Calculated properties

Crystal & Space group & System & Functional & Remark & Result \\
\hline
monoclinic Al$_4$AgMgBa$_2$ & C2/m, #12 & - & r2SCAN meta-GGA & - & volume 29 Å³/atom \\
orthorhombic Be$_4$HgS$_3$Se$_2$ & Imm2, #44 & - & r2SCAN meta-GGA & - & hole mass (harmonic mean over directions) 0.510 m_e \\
monoclinic InWOI$_4$ & C2/m, #12 & - & DFT-LDA & - & volume 28 Å³/atom \\
orthorhombic PbBaNCl & Pmm2, #25 & under an applied pressure of 1.5 GPa & vdW-DF3-opt1 & - & volume 26 Å³/atom \\
orthorhombic Bi$_2$FeO$_6$ & Pnnm, #58 & - & DFT (PBEsol) & - & net moment 0.2 μB/atom \\
orthorhombic CrK$_2$Se$_2$ & Ibam, #72 & - & DFT (PBEsol) & not the ground state & theoretical band gap 0.0 eV \\
monoclinic ReTi$_2$SSe$_5$ & Cm, #8 & - & r2SCAN+D3(BJ) & - & density 6.366 g/cm³; mean distance to the nearest neighbour 2.456 Å; lattice constant a 5.807 Å; lattice constant b 10.10 Å; lattice constant c 6.575 Å; β of the conventional cell 106.5 ° \\
orthorhombic Ni$_2$W & Cmcm, #63 & biaxial ε$_∥$ = +1%, (001) plane & r2SCAN meta-GGA & - & longest distance from W to its first shell of neighbours 2.630 Å; strain normal to the (001) plane -0.665 % \\